Within rev-vdW-DF2, TaCl5 on the bare TiN(100) surface (molecular adsorption, coverage 0.86 nm⁻²) is found to have a shortest Ta(adsorbate)-N(surface) bond length of 2.14 Å. Within rev-vdW-DF2, Ta(HN(CH3)2)(N(CH3)2)N adsorbed on N-terminated ε-TaN(10-11) is found to have a shortest adsorbate-to-substrate Ta–N bond distance of 2.23 Å, a shortest tantalum-tantalum bond from adsorbate to surface of 2.73 Å, a shortest adsorbate-to-substrate N–Ta bond distance of 2.06 Å, a maximum Ta–N bond distance in the adsorbate of 2.25 Å and a maximum C–N bond distance in the adsorbate of 1.49 Å.